Calculated properties

polar Pca2₁ orthorhombic HfO₂, (001)-oriented film under -2% epitaxial (biaxial) strain, coherent switching in which polar and spacer layers interchange by DFT (PBEsol) (remark: the same calculation in r2SCAN+rVV10 missed its lab check; real films switch at far lower fields) → intrinsic switching field from the maximum slope of the energy path, forward 20.7 MV/cm, intrinsic coercive field for backward switching, from the steepest slope of the energy path 20.2 MV/cm